Simulation summary

a (011)-oriented Ba2NdReO6 surface [C2/m] was studied in RPBE, where its H adsorption energy (RPBE) equals -0.45 eV.